Calculations on tetragonal TaMo2 (space group I4/mmm, no. 139) with the Boltzmann equation for a metal (on r²SCAN's electron-phonon coupling, with PBEsol's spin-orbit correction) yield a mean free path of electrons at 300 K in r2SCAN, with any correction for spin-orbit coupling of 22.8 nm, a phonon-limited resistivity at 300 K in r2SCAN, with any correction for spin-orbit coupling of 4.42 μΩ cm, a resistivity at 300 K of a square wire 8 nm wide in r2SCAN, with any correction for spin-orbit coupling of 16.6 μΩ cm, a Drude lifetime of the electrons at 300 K in r2SCAN, with any correction for spin-orbit coupling of 24.3 fs, a ratio of the highest to the lowest resistivity by direction of 1.34 and a phonon-limited resistivity at 300 K along the best direction of 4.04 μΩ cm. With G0W0 with spin-orbit coupling, we obtain for tetragonal Sr3Ta2O8 (space group I41/a, no. 88) a calculated band gap of 6.4 eV. Calculations on trigonal BaGeTeO6 (space group P312, no. 149) with DFT-r2SCAN yield an electronic permittivity of 3.24, a lowest optical vibration at Γ of 93 cm⁻¹, a highest vibration at Γ, with the longitudinal shift of 739 cm⁻¹, a lowest polar vibration of 93 cm⁻¹ and a static birefringence of 0.463. With r²SCAN+U, we obtain for monoclinic Fe3CrV4O16 (space group P2/m, no. 10) a shear modulus of 58 GPa and a Young's modulus of 147 GPa. With DFT-r2SCAN, we obtain for hexagonal Sc2TiGeN2 (space group P63/mmc, no. 194) a net magnetic moment of 0.0 μB per atom. Calculations on monoclinic Mg2GaSbN4 (space group Pc, no. 7) with DFT-HSE06 yield a calculated least direct gap of 2.92 eV. Calculations on arsenopyrite-type RuSbTe (space group P21/c, no. 14) with strained cells' stresses (r²SCAN+rVV10) yield a longitudinal modulus, as AMSET was given it of 226 GPa. With DFT-r2SCAN, we obtain for hexagonal Sr3Pd2P3 (space group P-62m, no. 189) a shear modulus of 26 GPa and a Young's modulus of 68 GPa. Calculations on GaSi3C3N (space group Pm) with DFT-HSE06 yield a lattice thermal conductivity along a at 300 K by the Boltzmann equation in HSE06 of 153.97 W/(m K), a lattice thermal conductivity along b at 300 K by the Boltzmann equation in HSE06 of 199.63 W/(m K), a lattice thermal conductivity along c at 300 K by the Boltzmann equation in HSE06 of 154.22 W/(m K), a free path beyond which half of the heat is carried at 300 K by the Boltzmann equation in HSE06 of 898.1 nm, a mean lattice thermal conductivity with one isotope of each element at 300 K by the Boltzmann equation in HSE06 of 181.85 W/(m K) and a share of the heat-carrying phonons' scattering that is by four-phonon collisions at 300 K by the Boltzmann equation in HSE06 of 1.7 %. With a thermal average over PBEsol's bands (fitted to HSE06's, with spin-orbit coupling), we obtain for rhombohedral K3Ag3P2 (space group R-3m, no. 166) a holes' conductivity mass on HSE06's bands of 0.946 mₑ. Calculations on Ag2ZrF7 (space group Cmcm) with PBE0 yield a calculated least direct gap of 3.49 eV, a calculated band gap with spin-orbit coupling of 3.41 eV, a density of 4.72 g/cm³ and an energy above competing phases of 69 meV/atom. With AMSET (on r²SCAN's bands), we obtain for rhombohedral NaBO2 (space group R-3c, no. 167) a mobility of electrons in the photodiode of 12.7 cm²/(V s) and a mobility of holes in the photodiode of 2.1 cm²/(V s).